Simulation summary

compound	system	method	remark	result
Si(100)-(2×1):H with one H per dimer atom	etch step (*Si)2(*SiH)Si(OH) + H2O(g) + NH3(g) → (*Si)(*SiH)Si(OH)2 + *SiH + NH3(g) (H2O breaking the Si-Si back bond, with NH3 as the proton's relay), supercell cross-section 1.18 nm²	HSE06-D3(BJ)//r²SCAN+rVV10	r2SCAN+rVV10 missed its lab check on barriers; a higher saddle may lie on the way; the saddle covers only a later part of the step; the saddle covers only part of the step	energy barrier for the back reaction from the adsorbed product complex 1.34 eV
an O vacancy near the interface of La-doped HfO2/SiO2 on Si(001)	1.8 Å into the amorphous HfO2 from interface 2, the first interface of SiO2 with HfO2, total charge +1, reaction: H in the O vacancy → the vacancy + H on a nearby anion	HSE06	one path at one site in one model; the products have a lower arrangement; not checked against measurements	reverse activation energy 0.69 eV; total-energy change from initial to final state 2.45 eV
Si$_{0.5}$Ge$_{0.5}$(100)-2×1 capped with one F per dimer atom	etch step (*Ge)SiF3 + HF(g) → *GeH + SiF4(g) (HF breaking the last Si-Ge back bond; once the site has reacted with 2 F2), Si site with initial d(Si–F) = 1.56, 1.59, 1.59 Å and d(Si–Ge) = 2.36 Å, 1.22 nm² supercell	r²SCAN+rVV10	this method missed its lab check on barriers; a higher saddle may lie on the way; one random arrangement of the alloy; other bonds change too; the saddle covers only a later part of the step; the saddle covers only part of the step	energy barrier of the back reaction from the adsorbed products 1.88 eV
oxygen vacancy near the a-HfO$_{2}$/a-InGa$_{3}$Zn$_{2}$O$_{8}$ interface	6.3 Å into the amorphous InGa3Zn2O8 from interface 1, total charge +2, reaction: H in the O vacancy + H on a nearby anion → the vacancy + H2	HISS	one path at one site in one model; the H2 is bound to the site; a doubtful saddle; the end is hardly a minimum; an unconfirmed saddle; not checked against measurements	reverse activation energy 0.01 eV
single-silanol-terminated (101) surface of α-cristobalite SiO$_{2}$ with a hydroxyl density of 4.9 nm⁻²	etch step (*O)3Sn(OH) + HF(g) → (*O)3SnF + H2O(g) (HF replacing OH; Sn in place of the reacting Si atom), supercell cross-section 1.63 nm²	HSE06-D3(BJ)//r²SCAN+rVV10 with a CCSD(T) cluster correction	r2SCAN+rVV10 missed its lab check on barriers; a higher saddle may lie on the way; the saddle covers only a later part of the step; the saddle covers only part of the step	energy barrier for the back reaction from the adsorbed product complex 0.13 eV
a Ge dangling bond (backed by two Ge and one O) near the interface of GeO2 on Ge(001)	0.9 Å into the Ge from interface 1, total charge 0, reaction: Ge-H + H′2 → Ge-H′ + HH′	r2SCAN	one path at one site in one model; an end point may not be fully relaxed; more than one step, with one saddle converged; the path dips below its end; not checked against measurements	reverse activation energy 2.67 eV
an N dangling bond (backed by two Si and one Al) near the interface of Si3N4 on the polar faces of Al0.25Ga0.75N	1.2 Å into the amorphous Si3N4 from interface 1, the metal face, (0001), of Al0.25Ga0.75N against Si3N4, total charge 0, reaction: N• + H2 → N-H + H	r²SCAN+rVV10	one path at one site in one model; the released atom ends up bonded, not free; an end point may not be fully relaxed; not checked against measurements	reverse activation energy 0.57 eV
Si$_{4}$O$_{5}$N$_{2}$/Si(001)	Si dangling bond (backed by three Si, a centre of the Pb family) near the interface, 0.9 Å into the Si from interface 1, total charge 0, reaction: Si• + H2 → Si-H + H	LC-ωPBE	one path at one site in one model; the released atom ends up bonded, not free; the same calculation in HSE06 missed its lab check	reverse activation energy 0.56 eV
threefold-coordinated Si atom (O_3≡Si•) near the interface of SiO$_{2}$ on Si(001) (model 3)	3.6 Å into the amorphous SiO2 from interface 2, total charge 0, reaction: Si• + NH3 → Si-NH2 + H	r²SCAN+rVV10	one path at one site in one model; the bonds that change differ from those named; the products have a lower arrangement; not checked against measurements	reverse activation energy 0.26 eV
near-interface Si dangling bond with three C back-bonds at Al$_{2}$O$_{3}$/4H-SiC(0001)	0.8 Å into the 4H-SiC from interface 1, the Si face, (0001), of 4H-SiC against Al2O3, total charge 0, reaction: Si• + H2O → Si-OH + H	HISS	one path at one site in one model; an end point may not be fully relaxed; more than one step, with one saddle converged; the path dips below its end; not checked against measurements	reverse activation energy 0.95 eV
bare SrO-terminated tetragonal SrTiO$_{3}$(001)	etch step *Sr + *OH + HCl(g) → *Sr-Cl + H2O(g) (HCl turning OH into H2O, with its Cl going to Sr; once the site has reacted with 1 HCl), 1.21 nm^2 surface supercell	HSE06-D3(BJ)//r²SCAN+rVV10	not checked against measurements; a barrierless path may exist; a higher saddle may lie on the way; the saddle covers only a later part of the step; the saddle covers only part of the step	energy barrier of the back reaction from the adsorbed products 1.60 eV
fluorinated α-Al2O3(1-102), with 8.2 terminal F and 8.2 bridging F per nm²	etch step *AlF3 + HCl(g) → *AlF3-Cl + H (on 1 O) (HCl splitting its H-Cl bond), supercell cross-section 1.22 nm²	HSE06-D3(BJ)//r²SCAN+rVV10	not checked against measurements; a higher saddle may lie on the way; a lower path may exist; a surface atom is also pulled from its site; other bonds change too; the product isn't quite the equation's; the saddle covers only a later part of the step; the saddle covers only part of the step; the surface is metastable, as it has a lower form	reverse activation energy 3.12 eV
(0001) surface of β-Si$_{3}$N$_{4}$ covered by 6.0 NH$_{2}$ and 6.0 NH per nm²	reaction N-H* + N-Si(SiCl3)Cl2* → (N)2Si(SiCl3)Cl* + HCl (later ligand exchange; following N-H* + Si2Cl6 → N-Si(SiCl3)Cl2* + HCl; the grafted Si is bonded to one NH of the surface; SiCl3 = trichlorosilyl), periodic surface cell, 1.50 nm²	ωB97M-V//r²SCAN+rVV10 with a CCSD(T) cluster correction	r2SCAN+rVV10 missed its lab check on barriers; may be largely strain; other bonds change too; the saddle may be that of another motion	reverse barrier height with respect to the products in their adsorbed state 0.72 eV; overall barrier height, largest energy difference between any state and a later, higher one, counting desorption 1.75 eV
C DB with three Si nearest neighbours near the interface of SiO$_{2}$/4H-SiC, polar faces	0.8 Å into the 4H-SiC from interface 2, the C face, (000-1), of 4H-SiC against SiO2, total charge 0, reaction: C• + H2 → C-H + H	r2SCAN	one path at one site in one model; the products have a lower arrangement; the same calculation in HSE06 missed its lab check	reverse activation energy 0.10 eV; total-energy change from initial to final state 0.06 eV
dangling bond of N3≡Ga• type near the SiO$_{2}$ interface with both polar faces of Al$_{0.25}$Ga$_{0.75}$N	0.6 Å into the Al0.25Ga0.75N from interface 1, the metal face, (0001), of Al0.25Ga0.75N against SiO2, total charge 0, reaction: Ga• + HF → Ga-F + H	LC-ωPBE	one path at one site in one model; the released atom ends up bonded, not free; an end point may not be fully relaxed; more than one step, with one saddle converged; the path dips below its end; no saddle lies above both ends; not checked against measurements	reverse activation energy 1.15 eV
oxygen vacancy near the a-Al$_{2}$O$_{3}$/a-InGa$_{3}$Zn$_{2}$O$_{8}$ interface	1.3 Å into the amorphous Al2O3 from interface 2, total charge +2, reaction: H in the O vacancy + H on a nearby anion → the vacancy + H2	r2SCAN	one path at one site in one model; not checked against measurements	reverse activation energy 0.41 eV
Si3≡Si• dangling bond near the Si$_{2}$N$_{2}$O/Si(001) interface	1.0 Å into the Si from interface 2, total charge +1, reaction: Si-H + H in a bond of the channel → bare Si + H2	HSE06	one path at one site in one model; the H2 is bound to the site; this method missed its lab check	reverse activation energy 0.30 eV
a regular Si-O bond near the interface of amorphous SiO2 on amorphous InGaZnO4 (model 2)	2.1 Å into the amorphous SiO2 from interface 1, total charge 0, reaction: Si-O + a free H atom → Si• + H-O	RPBE	one path at one site in one model; an end point may not be fully relaxed; a higher saddle may be missing; more than one step, with one saddle converged; the path dips below its end; not checked against measurements	reverse activation energy 0.52 eV
dangling bond of N3≡Ga• type near the SiO$_{2}$ interface with both polar faces of GaN	0.7 Å into the GaN from interface 1, the Ga face, (0001), of GaN against SiO2, total charge 0, reaction: among the atoms of Ga• + HF, a step that breaks Ga-O, Ga-F, Ga-O and O-H and forms Ga-F and H-H	RPBE	one path at one site in one model; a more direct path may be much lower; may include a change elsewhere in the stack; more than one step, with one saddle converged; not checked against measurements	reverse activation energy 0.89 eV
an O vacancy near the interface of SiO2 on Si0.5Ge0.5(001) strained to Si	0.9 Å into the Si0.5Ge0.5 from interface 1, total charge 0, reaction: Si-Si + H2 → Si-H + H-Si	HSE06	one path at one site in one model; not checked against measurements	reverse activation energy 2.08 eV
Ge(100)-(2×1):H with one H per dimer atom	etch step (*Ge)GeF3 + HF(g) → *GeH + GeF4(g) (HF breaking the last Ge-Ge back bond; once the site has reacted with 2 HF), supercell cross-section 1.28 nm²	rev-vdW-DF2//r²SCAN+rVV10	r2SCAN+rVV10 missed its lab check on barriers; a lower path may exist; may include the relief of strain in an etched pit	energy barrier for the back reaction from the adsorbed product complex 1.05 eV
oxygen vacancy near the a-HfO$_{2}$/a-InGaZn$_{4}$O$_{7}$ interface	0.8 Å into the amorphous HfO2 from interface 2, total charge +2, reaction: H in the O vacancy + H on a nearby anion → the vacancy + H2	r2SCAN	one path at one site in one model; the products have a lower arrangement; not checked against measurements	reverse activation energy 0.11 eV
As dangling bond with one As, one Ga and one In back-bond near the Al$_{2}$O$_{3}$/As-terminated In$_{0.5}$Ga$_{0.5}$As(001) interface	1.3 Å into the In0.5Ga0.5As from interface 1, the upper As-terminated (001) face of In0.5Ga0.5As against Al2O3, total charge 0, reaction: As-H + HF → As-F + H2	RPBE	one path at one site in one model; an end point may not be fully relaxed; more than one step, with one saddle converged; not checked against measurements	reverse activation energy 1.02 eV
Si dangling bond backed by two Si and one Ge near the interface of the HfO$_{2}$/SiO$_{2}$ stack on Si$_{0.5}$Ge$_{0.5}$(001) strained to Si	0.6 Å into the Si0.5Ge0.5 from interface 4, the lower (001) face of Si0.5Ge0.5 against SiO2, total charge 0, reaction: Si• + H2 → Si-H + H	HISS	one path at one site in one model; the released atom ends up bonded, not free; more than one step, with one saddle converged; the products have a lower arrangement; the same calculation in HSE06 missed its lab check	reverse activation energy 0.77 eV